{"formula": "LiIrF₅", "sg": "C2/c", "xc": "r²SCAN", "Ir-site μ_spin magnitude (incl. SOC) [μB]": 0.33}
{"formula": "Bi₂MnTeO₈", "sg": "C2/m", "xc": "r2SCAN+U", "Mn-site μ_spin magnitude (incl. SOC) [μB]": 3.36}
{"formula": "Li₄SnIrO₆", "sg": "C2", "xc": "r²SCAN", "Ir-site μ_spin magnitude (incl. SOC) [μB]": 0.16}
{"formula": "Ag₂IrCl₆", "sg": "R3̄", "xc": "r2SCAN+rVV10", "Ir-site μ_spin magnitude (incl. SOC) [μB]": 0.04, "total spin moment M_spin with spin–orbit coupling (SOC) [μB per formula unit]": 0.07}
{"formula": "Na₂AgIrF₈", "sg": "P2/m", "xc": "r²SCAN", "Ir-site μ_spin magnitude (incl. SOC) [μB]": 0.18}
{"formula": "Ra₃MnPaS₆", "sg": "R3̄c", "xc": "r2SCAN+rVV10", "Pa-site μ_spin magnitude (incl. SOC) [μB]": 0.85}
{"formula": "Y₅Ir₂O₁₂", "sg": "C2/m", "xc": "r²SCAN", "Ir-site μ_spin magnitude (incl. SOC) [μB]": 0.47}
{"formula": "Ag₂HfTi₂S₆", "sg": "P3̄1m", "xc": "r²SCAN", "Ti-site μ_spin magnitude (incl. SOC) [μB]": 0.62}